Simulation summary

According to mBEEF, MgAg2SiSe4 (I-42m) has a hole mass (harmonic mean over directions) of 0.898 m_e. At the WC level, SnCdNa2Cl6 (R3, #146) shows a hole mass (harmonic mean over directions) of 1.732 m_e. At the rVV10 level, C18H10Se4 (P-1, #2) shows a hole mass (harmonic mean over directions) of 0.529 m_e, a shear modulus (Hill average) of 5.74 GPa, a Young's modulus (Hill average) of 15.31 GPa and a Poisson's ratio (Hill average) of 0.333. At the BEEF-vdW level, Sn2Fe3Nb2 (R3m, #160) shows a hole mass (harmonic mean over directions) of 1.140 m_e. At the DFT (PBEsol) level, Mg2Cd3STe4 (Cm, #8) (remark: doubtful) shows a hole mass (harmonic mean over directions) of 0.280 m_e. According to N12, BSiSbN4 (R3, #146) has a hole mass (harmonic mean over directions) of 1.621 m_e. According to r2SCAN+D3(BJ), C2H6Hg (P21/c, #14) (remark: doubtful) has a hole mass (harmonic mean over directions) of 2.147 m_e. At the MGGAC level, Zn4HgSeTe4 (P1) (+2.4% biaxial strain in the (001) plane) shows a hole mass (harmonic mean over directions) of 0.292 m_e.